First-principles data

GGA-PBE gives SiWO5 (Pm, monoclinic) (remark: doubtful) an electron effective mass m* of 2.35 mₑ.
PET-OMat-S (machine-learned potential) gives Co3Ag (P-6m2) (remark: without LO-TO splitting) a highest Γ-point phonon frequency of 278 cm^-1.
rev-vdW-DF2 gives ZnPb2O3 (P4/nmm, tetragonal) a computed direct gap Eg,dir of 1.147 eV.
PBE+U predicts that EuErLuO4 (Pnma, orthorhombic) has a lattice constant a of 10.07 Å, a length of lattice vector b of 3.363 Å and a c lattice constant of 11.82 Å.
r2SCAN+D3(BJ) gives Hf2ZrS6 (P-3m1) (-0.75% uniaxial strain along [1-100]) a mean atomic volume of 22 Å3/atom.
GGA-PBE gives RuB4 (Pnnm) (+1.2% uniaxial strain along [100]) a mean atomic volume of 8 Å3/atom.
WC gives AgIn (Pm-3m, cubic) an electronic density of states near the Fermi level (within about 0.2 eV) of 0.391 states/eV per atom.
GGA-PBE gives Ru3Co6Ag5 (P3m1, trigonal) (remark: doubtful: it includes the strain energy of another functional's geometry) an enthalpy of formation of 0.3 eV atom⁻¹.
GGA-PBE predicts that RuCuAl4 (P4/nmm) (+1% biaxial strain in the (001) plane) has an electronic density of states near the Fermi level (within about 0.4 eV) of 0.425 states/eV per atom, a strain energy of 1.564 meV atom⁻¹ and a mean in-plane stress (negative in compression) of 1.622 GPa.
PBE0 gives Cu3TaTe4 (copper tantalum telluride) (P-43m, cubic) a computed direct gap Eg,dir of 3.032 eV.
GGA-PBE gives Li5HfP3 (C2/c) (-2.4% biaxial strain in the (001) plane) a mean atomic volume of 17 Å3/atom.
rev-vdW-DF2 predicts that BN (Fmm2) (+1% uniaxial strain along [010]) has a softest optical mode frequency at q = 0 (negative if unstable) of 746.4 cm^-1.
PBEsol+D3 gives CsPb2I5 (I4/mcm, tetragonal) a mean atomic volume of 38 Å3/atom.
GGA-PBEsol predicts that La2Ru3Pt3B4 (P6/mmm) (-2% biaxial strain in the (10-10) plane) has a mean atomic volume of 13 Å3/atom.
vdW-DF-cx predicts that WN (P63/mmc) (remark: doubtful: it includes the strain energy of another functional's geometry) has an enthalpy of formation of -0.6 eV atom⁻¹. In the lab, WN (δ, WC-type, P-6m2) shows a formation enthalpy of -0.127 eV/atom (298 K).
GGA-PBEsol gives In4PAsSb2 (P3m1, trigonal) an enthalpy of formation of -0.1 eV atom⁻¹.
MACE-MPA-0 (machine-learned potential) gives CuNi4GaSe8 (F-43m) a longitudinal acoustic velocity (polycrystalline average) of 4.197 km/s, a shear sound speed (polycrystalline) of 2.089 km/s and an elastic-constant Debye temperature TD of 260.6 K.
GGA-PBE predicts that Sn2GeSi5 (Cm, monoclinic) (+1.6% strain applied along the [001] axis) has a mean atomic volume of 25 Å3/atom.
GGA-PBEsol gives Pd3NiSi4 (R3, rhombohedral) a mean atomic volume of 13 Å3/atom.
LDA gives CuFe2Co2Ni7 (P-4m2, tetragonal) an electronic density of states near the Fermi level (within about 0.4 eV) of 1.075 states/eV per atom, a spin polarisation of the electronic states near the Fermi level of -47.31 % and a largest local magnetic moment (spin contribution) of 2.561 μB.
GGA-PBE gives In2AlGaP3As (Pmm2, orthorhombic) (remark: doubtful) an εs of 14.
RPBE+U gives SrCaTi2O6 (Cmmm) a mean atomic volume of 12 Å3/atom.
rev-vdW-DF2 gives RuAl (P213) (on the lattice of RuSi) an electronic density of states near the Fermi level (within about 0.2 eV) of 0.675 states/eV per atom.
GGA-PBE gives Ruddlesden–Popper K2La2Ti3O10 an enthalpy of formation of -3.1 eV atom⁻¹.
PW91 gives NiAl2 (I4/mmm, tetragonal) (+4.5% shear, axes [001] and [100]) a softest optical mode frequency at q = 0 (negative if unstable) of 183.7 cm^-1.
GGA-PBEsol gives Pb3ZrTi2O9 (Pm, monoclinic) (+3% equibiaxial strain in (010)) a lattice constant a of 5.961 Å, a length of lattice vector b of 3.879 Å, a c lattice constant of 9.204 Å, a crystal density of 7.710 g cm⁻³, an average distance from each atom to its closest neighbor of 2.016 Å and a minimum first-shell distance around Ti of 1.736 Å.
LDA predicts that SiSn (P3m1, trigonal) (-1.5% equibiaxial strain in (0001)) has an electron effective mass m* of 0.18 mₑ.
PBE+D3(BJ) predicts that wurtzite cadmium telluride (P63mc, hexagonal) has an enthalpy of formation of -0.3 eV atom⁻¹. Measurements on CdTe (zincblende, F-43m) find a formation enthalpy of -22.1 kcal/mol, or -0.479 eV/atom.
r²SCAN gives Li2Ba3V4O13 (I4/mmm) a largest local magnetic moment (spin contribution) of 0.800 μB.
r²SCAN gives MnAl (manganese aluminum) (Pm-3m, cubic) (remark: not the ground state; doubtful) an electronic density of states near the Fermi level (within about 0.4 eV) of 1.078 states/eV per atom.
r²SCAN predicts that O3-type NaRuO2 (under uniaxial strain of -4.5% in the [0001] direction, other dimensions fixed) has a computed bandgap energy of 0.0 eV.
r²SCAN predicts that AlSb (Cmcm) has an electronic density of states near the Fermi level (within about 0.2 eV) of 0.379 states/eV per atom and a ΔE relative to the ZB phase of 273.6 meV atom⁻¹.